Simulation summary

According to r2SCAN+D3(BJ), rhombohedral La2SeF2Cl2 (No. 166) (uniaxial strain ∥ [1-100]: +2.4%) has a calculated band gap of 3.04 eV.